First-principles data

formula  case  theory  remark  result
amorphous HfSiO4  Re on Hf's site, mean over sites  HSE06  this method missed its lab check; a learned potential made the glass; often inside a band  vertical trap level above the valence band edge for q = +2 → +3 -0.14 eV; vertical charge transition level below the CBM, charge +2 to +3 6.08 eV
amorphous HfO2  interstitial Zn, mean over sites  HSE06  this method missed its lab check; a learned potential made the glass  vertical trap level above the valence band edge for q = +1 → +2 2.20 eV; vertical charge transition level below the CBM, charge +1 to +2 3.41 eV; vertical trap level above the valence band edge for q = +1 → 0 4.60 eV; vertical charge transition level below the CBM, charge +1 to 0 1.02 eV; vertical trap level above the valence band edge for q = 0 → +1 2.06 eV; vertical charge transition level below the CBM, charge 0 to +1 3.55 eV
amorphous Al40O60  Fe on the Al site (Fe_Al), arithmetic mean over sites  HSE06  this method missed its lab check; a learned potential made the glass; only 3 of 6 sites gave a value  vertical trap level above the valence band edge for q = 0 → +1 -0.29 eV; vertical charge transition level below the CBM, charge 0 to +1 5.71 eV
amorphous Ta28.57O71.43  Te on the Ta site (Te_Ta), arithmetic mean over sites  HSE06  this method missed its lab check; a learned potential made the glass  vertical trap level above the valence band edge for q = -1 → 0 0.58 eV; vertical charge transition level below the CBM, charge -1 to 0 4.31 eV